DFT results

When an interstitial C atom in monoclinic HfO2 in P21/c (net magnetization 1 μB (q = -3), 0 μB (q = -4), metastable geometry for q = -4) is calculated with HISS (remark: one charge is never the lowest (negative U); the same atoms are lower as another defect; the host also self-traps holes; such values missed their lab check), the vertical emission energy if radiative (hole capture at charge -4) is 3.51 eV and the vertical photoionization energy (hole release from charge -3) is 6.57 eV.